First-principles data

Formula; Space group; System; Theory; Remark; Result
gas-phase abstraction Rh(Me-amd)(CO)2 + OH → Rh(CH3NC(CH2)NCH3)(CO)2 + H2O; -; Me-amd: N,N'-dimethylacetamidinate; ωB97M-V//ωB97X-D3(BJ); -; "κ_Eckart (highest TS, 100 °C) 1; κ_Eckart (highest TS, 200 °C) 1; κ_Eckart (highest TS, 300 °C) 1; κ_Eckart (highest TS, 400 °C) 1"
α-cristobalite SiO₂(101) surface with 4.9 single silanol groups per nm²; -; "N atom (in C8H26N4Zr; bonded to H, 2 C and Zr) of reacted Zr(NMe2)4 (turned into C8H26N4Zr (with H2 from the slab, on O)), surface coverage 0.61 nm⁻²"; HSE06 ΔSCF on r2SCAN+rVV10 geometries; "its lab check passed, but had no case like this; other products may be lower"; nitrogen 1s ionisation energy referred to the adsorbate-free surface's vacuum level after calibration against a single measured line 405.79 eV
gas-phase DEA reaction AlH₂(OH) + e⁻ → AlH(OH)⁻ + H; -; -; B2GP-PLYP-D3(BJ)//ωB97X-D3(BJ); not checked against measurements; thermochemical threshold Eth(0 K) 2.56 eV
MgO (magnesium monoxide); -; sodium-vacancy pair (NaMg–VMg), minimum-energy configuration at every charge state; hybrid DFT (HSE06); "the supercell may bias an open shell's anisotropy; not checked against measurements"; "CTL (+1/0) referenced to the valence band edge, cell volume changed hydrostatically by -1.5% 0.314 eV; CTL (+1/0) referenced to the valence band edge, cell volume changed hydrostatically by +1.5% 0.331 eV; thermodynamic transition level +1/0 above the valence band edge for -2% biaxial strain on (001), in the most stable defect orientation 0.239 eV; thermodynamic transition level +1/0 above the valence band edge for +2% biaxial strain on (001), in the most stable defect orientation 0.286 eV; thermodynamic transition level (+1/0) relative to the valence band maximum, uniaxial stress along [110] giving -1% strain, energetically preferred orientation 0.275 eV; thermodynamic transition level (+1/0) relative to the valence band maximum, uniaxial stress along [110] giving +1% strain, energetically preferred orientation 0.275 eV"
bare (0001) face of cobalt; -; "reaction [C4H9S]* + Ru(EtCp)2 → EtCp* + [C4H9S]Ru(EtCp) (Ru(EtCp)2 = bis(ethylcyclopentadienyl)ruthenium) at a full inhibitor layer of butanethiol (bound by BuSH → C4H9S* + ½ H2; 6.1 per nm²), less one molecule per cell,, 1.47 nm² supercell, gas pressure 10 Pa"; transition-state theory on rev-vdW-DF2//r2SCAN+rVV10; "not checked against measurements; a structure isn't fully relaxed; an inhibitor lifts off the surface, over an unknown barrier; from a constrained structure, not a true saddle; with estimated vibrations"; log10 of the forward rate constant from the adsorbed state (s⁻¹) at 250 °C -23.4
fluorinated beta-Ga₂O₃(010), 11.6 F/nm²; -; reaction Ga* + F* + Si(CH3)3(OCH3)(g) → Ga(OCH3)* + SiF(CH3)3(g) at a top Ga atom (originally bonded to 3 F and 2 O), 1.37 nm² supercell; rev-vdW-DF2//r2SCAN+rVV10; "not checked against measurements; the surface is metastable, as it has a lower form"; ΔE of ligand uptake -0.73 eV
amorphous oxide with a metal composition of In:Ga:Zn = 5:1:3; -; "O atom (bonded to 3 In and 1 Zn; 2.61 Å from the defect) at an O vacancy (charge +2; the missing O was bonded to 3 In and 1 Ga; nearest metals In at 2.3 Å, In at 2.3 Å, Ga at 2.5 Å, In at 2.6 Å and In at 3.4 Å)"; DFT (r2SCAN); "not checked against measurements; a learned potential made the glass; without the cell's charged background, about 0.2 eV higher per unit of positive charge; with the core hole its sign may differ"; "initial-state O 1s binding energy relative to the average for oxygen in the defect-free film 0.27 eV; defect-induced initial-state shift in the O 1s binding energy of the same atom 0.43 eV"
gaseous [WH5]2; -; -; ωB97M-V//PBE0-D3(BJ); -; ground-state spin multiplicity 1
the reaction Mo((CH3)3CNH)(NH)* + H* → Mo(NH)* + (CH3)3CNH2* on Mo/N-terminated β-Mo2N(001); -; -; optB88-vdW//rev-vdW-DF2; "this method puts whole depositions too far uphill; the program warned about an electronic state"; ΔrE for separately adsorbed species 1.20 eV
GaAs (gallium monoarsenide); -; tungsten in an interstitial position (Wᵢ), chemical potentials referenced to the elemental phases; r2SCAN with HSE06 band edges; "a lower state may be missing; not checked against measurements"; "defect formation energy at mid-gap 5.01 eV; ground-state defect charge for EF − EV = Eg/2 1 e"
gas-phase reaction GeMe3(NHiPr) → GeHMe3 + HN=CMe2; -; -; CCSD(T)//PBE0-D3(BJ); not checked against measurements; Δ‡H at 298 K (one step) 297.6 kJ mol⁻¹
orthorhombic antipolar ZrO₂ (space group No. 61, Pbca) containing lanthanum on 12.5% of its cation sites and charge-balancing oxygen vacancies on 3.12% of its O sites; -; 0 GPa, Zr₂₈La₄O₆₂ quasirandom supercell, single configuration; r2SCAN+rVV10; not checked against measurements; computed Eg (counting any defect levels) 4.04 eV
perovskite-type BaZrO₃; -; (001) film at +3% biaxial strain, space group Ima2, pseudocubic axes a ≤ b; DFT (PBEsol); the same calculation in PBEsol on the r2SCAN+rVV10 structure missed its lab check; "clamped-ion permittivity ε∞,a 4.91; high-frequency relative permittivity ε∞ in the b direction 4.91; high-frequency dielectric constant along c 4.95"
Li/P co-substituted wurtzite GaN with cation-site fractions of 8.33% Li and 8.33% P; -; 0 GPa, Ga₄₀Li₄P₄N₄₈ quasirandom supercell, single configuration; DFT (r2SCAN); the same calculation in r2SCAN+rVV10 missed its lab check; "εxx^∞ (x ⊥ c) 5.37; high-frequency dielectric constant parallel to the c axis 5.56"
amorphous InGaZnO₄ (a-InGaZnO₄); -; "O atom (bonded to 1 In, 2 Ga and 1 Zn; 2.67 Å from the defect) at an O vacancy holding two H (charge +2; as one H on metal and a hydroxyl; the missing O was bonded to 1 In, 1 Ga and 1 Zn; nearest metals Zn at 1.9 Å, Ga at 2.0 Å, In at 2.5 Å, Ga at 2.7 Å and Ga at 3.1 Å)"; LAK on r2SCAN geometries; "such values missed their lab check; a learned potential made the glass; the sign means little, as η is near 1"; C_Q(¹⁷O) 1.71 MHz
adsorbate-free (111) surface of CoSi₂ with Si/Co/Si as its top three atomic layers; -; Br atom (bonded to Si and Co of the surface) of reacted HBr (split into Br (on Co and Si) and H (on Co)), surface coverage 0.91 nm⁻²; RPBE ΔSCF on r2SCAN+rVV10 geometries; "its lab check passed, but had no case like this; other products may be lower"; binding energy Eb of the bromine 3d5/2 level with respect to the Fermi energy after calibration to one experimental line 69.04 eV
bare (111) face of platinum; -; full inhibitor layer of aniline (bound by aniline → aniline*), supercell area 1.67 nm², surface density 1.8 molecules per nm²; RPBE//r2SCAN+rVV10; r2SCAN+rVV10 missed its lab check on layers' densities and losses; "layer-averaged reaction energy per molecule 0.17 eV; reaction energy for returning the most weakly bound molecule to the layer 0.73 eV"
anatase-phase TiO₂ in which 2 Al and 2 Ta replace Ti atoms in a cell of 8 formula units; -; lowest-energy configuration in the search, zero-stress geometry, symmetry C222, a ≤ b along the parent anatase axes, single-domain crystal at constant strain, 0 K; r2SCAN+rVV10 with PBEsol's Born charges and ε∞; this method missed its lab check; "orientationally averaged static dielectric constant 26.8; static k-value in the a direction 30.5; static dielectric tensor component εbb 30.5; static k value in the c direction 19.3"
gas-phase dissociative ionization e⁻ + Ti(OMe)4(OH2) → Ti(OMe)3(OH2) + OCH3⁺ (rearranged) + 2 e⁻; -; -; B2GP-PLYP-D3(BJ)//ωB97X-D3(BJ); not checked against measurements; thermochemical threshold Eth(0 K) 11.25 eV
Zr (zirconium); P6₃/mmc; glide on (101̄0) with slip vector 1/3[1̄21̄0], ε⊥ = +3% (tension positive), energies as enthalpies at the resulting constant normal stress; PBEsol on r2SCAN geometries; not checked against measurements; γ_usf with in-plane atomic positions held fixed and relaxation along the plane normal 135 mJ/m²
amorphous Al2O3 with 7.2 OH per nm²; -; "reaction O-[C4H12NSi]* + Hf(NMe2)4 → O-Hf(NMe2)3* + [C4H12NSi]NMe2 (Hf(NMe2)4 = tetrakis(dimethylamido)hafnium) at a full inhibitor layer of bis(dimethylamino)dimethylsilane (bound by SiMe2(NMe2)2 + H* → SiC4H12N* + C2H7N; 1.8 per nm²), less one molecule per cell,, 1.11 nm² cell, gas at 10 Pa"; transition-state theory on rev-vdW-DF2//r2SCAN+rVV10; "not checked against measurements; crowded by its periodic images; from a constrained structure, not a true saddle; one patch of a glass that a learned potential made; the slab has a lower form; with estimated vibrations"; "log10(r_net / s⁻¹) per site at 150 °C, competing reactions neglected -11.3; log10(r_net / s⁻¹) per site at 250 °C, competing reactions neglected -10.2; log10(r_net / s⁻¹) per site at 350 °C, competing reactions neglected -9.4"
*SiH₂Br₂ → *SiH₂Br + *Br over Mo(110); -; -; RPBE//rev-vdW-DF2; not checked against measurements; ΔrE for separately adsorbed species -1.16 eV
SiH₂Cl₂ adsorbed on diamond(100)-(2×1) with one H on each dimer atom; -; molecular adsorption, coverage 0.99 nm⁻²; r2SCAN+rVV10; -; "deformation energy of the surface 0.00 eV; deformation energy of the adsorbate 0.00 eV; interaction term of the adsorption energy, with adsorbate and surface in their deformed geometries -0.31 eV; change in nonlocal dispersion energy on adsorption -0.24 eV; change in zero-point vibrational energy on adsorption 0.01 eV; maximum adsorbate vibrational wavenumber (harmonic approximation) 2282 cm^-1"
Si (elemental silicon); -; palladium substitutional (PdSi), charge +1, spin 1/2, about C3v symmetry, nucleus: Si with 4 Si at 2.34 to 2.35 Å, 2.34 Å from the atom with the most spin, mean of 3 alike; r2SCAN on HSE06 geometries; the isotropic part lacks core polarization; "A_iso(²⁹Si) 2.18 MHz; anisotropic part b of the silicon-29 hyperfine interaction (where A∥ = a + 2b) -1.47 MHz"
TiAl; P4/mmm; free-standing 0.61 nm thick (001) film, indices of the four-atom cell, 3 atomic layers, both faces Al-terminated; PBEsol on rescaled r2SCAN geometries; this method missed its lab check on elements' work functions; WF 4.07 eV
pristine monoclinic HfO₂(001); -; "B atom (in BCl2; bonded to 2 Cl, and to 2 O of the surface) of reacted BCl3 (split into BCl2 (on Hf and O) and Cl (on Hf)), surface coverage 0.95 nm⁻²"; PBEsol ΔSCF on r2SCAN+rVV10 geometries; "its lab check passed, but had no case like this; the surface is metastable, as it has a lower form; other products may be lower"; boron 1s ionisation energy referred to the adsorbate-free surface's vacuum level after calibration against a single measured line 198.40 eV
the gas-phase dissociative electron attachment e⁻ + APTES → CH3CH2OSi(O)(OCH2CH3)CH2CH2CH2NH2 + C2H5⁻; -; parent molecule: (3-aminopropyl)triethoxysilane; r2SCAN-D4//ωB97X-D3(BJ); not checked against measurements; thermochemical threshold Eth(0 K) 3.83 eV
the gas-phase ligand exchange Si(OCH3)4 + AlH3 → SiH(OCH3)3 + AlH2(CH3O); -; -; ωB97M-V//ωB97X-D3(BJ); -; "κ_Eckart (highest TS, 100 °C) 1; κ_Eckart (highest TS, 200 °C) 1; κ_Eckart (highest TS, 300 °C) 1; κ_Eckart (highest TS, 400 °C) 1"
C substituting for one Si atom at a depth of 2.5 Å in Ni/Si-terminated NiSi(111); -; lattice parameters b < a < c; rev-vdW-DF2; "this method missed its lab check on pure metals; metastable, as a structure with a displaced host atom lies lower"; "reaction energy for C substitution on the Si site, consuming CH₄(g) and producing 2 H₂(g) and Si(s) 4.04 eV; ΔE_seg (this site minus the equivalent site at 4.9 Å depth) -0.17 eV"
Si₀.₅Ge₀.₅(100)-(2×1):H with one H per dimer atom; -; "surface Si atom (bonded to Si and 2 Ge, and to Si of the adsorbate; 0.1 Å below the adsorbate-free surface's top heavy atom) beside the adsorbed product of the step Si-H* + SiH2Cl2 → Si-SiH2Cl* + HCl, surface coverage 0.82 nm⁻²"; r2SCAN+rVV10; "one random arrangement of the alloy; the product may have lower forms"; "r(Si-Si) 2.36 Å; shortest Si–Ge bond length 2.40 Å; Si-Ge bond length (max) 2.45 Å; bond distance r(Si–Si) to the adsorbate 2.33 Å"
polar orthorhombic (Pca21) HfO2 with Al on 6.25% of the cation sites and compensating vacancies on 1.56% of the O sites; -; clamped to the polar phase's (001) plane at -2% biaxial strain, in its own lowest orientation, one quasi-random Hf30Al2O63 cell; DFT (r2SCAN); not checked against measurements; relative energy (polar Pca2_1 film = 0) -16.1 meV per formula unit
Ru (elemental ruthenium); P6₃/mmc; calcium on a ruthenium site at a coherent twin boundary (CTB) on (101̄2); DFT (r2SCAN); "not checked against measurements; the reference site may not be converged"; "segregation energy E_seg at the fault-plane site with the smaller atomic volume, negative if segregation is favourable 0.277 eV; E_seg at the most stable site near the fault, negative for binding -1.350 eV"